{"compound": "substrate-free ZrO2 film with a thickness of 6 cation layers, cut parallel to the (001) plane of the polar Pca21 crystal", "system": "polar c axis, 1×2 supercell, 1 OH⁻ adsorbed on the positive surface and as many H⁺ on the negative surface per 53 Å² cell", "method": "r2SCAN+rVV10", "remark": "not checked against measurements; includes the effect of the field from its faces' net charge; rough, as the bare film leaves this phase", "energy change from the bare film (per pair of charges put on the faces, taking up H2O, negative if favorable) [eV]": -0.264}
{"compound": "substrate-free Hf0.5Zr0.5O2 film 6 cation layers thick, cut parallel to the (001) plane of the tetragonal P42/nmc crystal", "system": "orientation referred to a 3.6 Å × 3.6 Å × 5.2 Å cell, cation planes alternately Hf and Zr, 2 surface O replaced 1:1 with NH per 26 Å² on each face", "method": "HSE06 on r2SCAN+rVV10 geometries", "remark": "not checked against measurements; the bare film is only metastable; it may have no barrier to the lower form; only metastable", "energy change from the bare film (per O replaced by NH, taking up NH3 and giving off H2O, negative if favorable) [eV]": 1.104}